DFT results

With MACE-MPA-0 (machine-learned potential), we obtain for RuCoAl2 (space group I4/mmm) (remark: without LO-TO splitting) a highest Γ-point phonon frequency of 360 cm^-1.